Computed values

Formula; Space group; Functional; Remark; Enthalpy of mixing ΔH_mix from the I4/mmm end members ScNb8 and ScTa8 [meV/atom]
ScTa3Nb5; Imm2, orthorhombic; r²SCAN-L; doubtful: it includes the strain energy of another functional's geometry; 1.258